Calculated properties

DFT-PBEsol run on ZrTi3Se8 (zirconium titanium selenide), ultrathin sheet finished: work function φ = 5.33 eV